| compound | system | theory | remark | screening function (1.6 Å apart) | screening function (1.8 Å apart) | screening function (2 Å apart) |
|---|---|---|---|---|---|---|
| free pair of neutral germanium and platinum atoms | lowest electronic state found, the interaction energy over the bare nuclei's repulsion | scalar-relativistic r²SCAN | not checked against measurements; lacks spin-orbit coupling, which matters here | 0.000242 | -0.000110 | -0.000263 |